Pb6Y2HfSn2Te13 in P-1 was studied in r²SCAN+rVV10, where its shear modulus μ equals 21 GPa and its E equals 53 GPa.
PaCo4In in F-43m was studied in r2SCAN meta-GGA, where its shear modulus μ equals 50 GPa and its E equals 135 GPa.
brookite TiO2 in Pbca was studied in r2SCAN meta-GGA, where its shear modulus μ equals 90 GPa and its E equals 236 GPa. When TiO2 (rutile, P42/mnm) is measured, the shear modulus is 108.1 GPa (isotropic polycrystalline average) and the Young's modulus is 293 GPa.
MnFeAs in F-43m was studied in r2SCAN meta-GGA, where its shear modulus μ equals 56 GPa and its E equals 139 GPa.
VNiPd in Pmmn was studied in r2SCAN meta-GGA, where its shear modulus μ equals 77 GPa and its E equals 202 GPa.
NbGe2 in Cccm was studied in r2SCAN meta-GGA, where its shear modulus μ equals 93 GPa and its E equals 232 GPa.
ZnV3O8 in C2/m was studied in r²SCAN+U, where its shear modulus μ equals 44 GPa and its E equals 117 GPa.
Within r2SCAN meta-GGA, Ti8VB18 in P6/mmm is found to have a shear modulus μ of 266 GPa and an E of 597 GPa.
Within r2SCAN meta-GGA, In2IrO6 in P42/mnm is found to have a shear modulus μ of 62 GPa and an E of 168 GPa.
TaPt5Si in P4/mmm was studied in r2SCAN meta-GGA, where its shear modulus μ equals 74 GPa and its E equals 202 GPa.
KMnSe2 in I-4m2 was studied in r2SCAN meta-GGA, where its shear modulus μ equals 14 GPa and its E equals 36 GPa.
ScZr3C3N in R3m was studied in r2SCAN meta-GGA, where its shear modulus μ equals 163 GPa and its E equals 392 GPa.
MnNi2Ga4 in R-3m was studied in r2SCAN meta-GGA, where its shear modulus μ equals 57 GPa and its E equals 149 GPa.
Pd16BBi7 in P1 was studied in r2SCAN meta-GGA, where its shear modulus μ equals 18 GPa and its E equals 52 GPa.
Within r2SCAN meta-GGA, Sr3MgSi2O8 in C2/c is found to have a shear modulus μ of 65 GPa and an E of 163 GPa.
MgCd2As6O18 in R-3m was studied in r²SCAN+rVV10, where its shear modulus μ equals 75 GPa and its E equals 195 GPa.
Within r2SCAN meta-GGA, KSnP in P63mc is found to have a shear modulus μ of 21 GPa and an E of 52 GPa.
Co3AlSi5 in Imm2 was studied in r2SCAN meta-GGA, where its shear modulus μ equals 60 GPa and its E equals 163 GPa.
Gd2SiO5 in P21/c was studied in r²SCAN+rVV10, where its shear modulus μ equals 64 GPa and its E equals 167 GPa.
Ni5Al2O8 in Immm was studied in r²SCAN+U, where its shear modulus μ equals 114 GPa and its E equals 287 GPa.
Within r²SCAN+rVV10, MgIn2(P2S6)2 in P2 is found to have a shear modulus μ of 17 GPa and an E of 43 GPa.
Within r2SCAN meta-GGA, CaZr20Nb6N27 in Fm-3m is found to have a shear modulus μ of 132 GPa and an E of 341 GPa.
Mg2RhB6 in Pbam was studied in r2SCAN meta-GGA, where its shear modulus μ equals 143 GPa and its E equals 344 GPa.
Within r2SCAN meta-GGA, Cr3O5 in Cmcm is found to have a shear modulus μ of 97 GPa and an E of 252 GPa.